Computed values

PBE0-D3(BJ)//ωB97X-D3(BJ) run on reaction GaH(NH3)(g) → GaH(g) + NH3(g) (remark: not checked against measurements) finished: bond dissociation energy at 0 K = 0.43 eV
DFT-PBEsol run on tetragonal Hf0.5Zr0.5O2 in P42/nmc with La at 6.25% and Al at 6.25% of the cation sites and O vacancies at 3.12% of the O sites for charge neutrality, σ = 0, single SQS configuration, Hf14Zr14La2Al2O62 (remark: the same calculation in r2SCAN+rVV10 missed its lab check; the polar phase is strongly distorted; the tetragonal cell is distorted, and is tetragonal only on average) finished: energy relative to the polar Pca21 phase = -31.0 meV per formula unit
PBEsol ΔSCF on r²SCAN geometries run on amorphous HfO2 sandwiched between TiN(001) electrodes with 5.2 additional O atoms/nm², O atom (bonded to 3 Hf at 2.05 to 2.09 Å; 4.1 Å into the amorphous HfO2 from the electrode's outer plane) in a stack (remark: atoms' shifts narrowly missed their lab check; one small model of the interface; the stack has a lower, rebuilt form; the oxide's binding energies are probably too high) finished: core-level O 1s binding energy (from the Fermi level, calibrated to one measured line) = 530.06 eV
DFT-r2SCAN run on tetragonal (P42/nmc) ZrO2 with La on 6.25% of the cation sites and Mo on 3.12% of the cation sites, stress-free, one quasi-random Zr29La2MoO64 cell (remark: not checked against measurements) finished: shortest edge of the pseudocubic cell = 5.129 Å, middle edge of the pseudocubic cell = 5.154 Å, longest edge of the pseudocubic cell = 5.244 Å